DFT results

PBEsol run on MgSnO2 in Imma, Imm2 order (remark: doubtful: it includes the strain energy of another functional's geometry) finished: energy relative to the Imma order = 0.002 meV/atom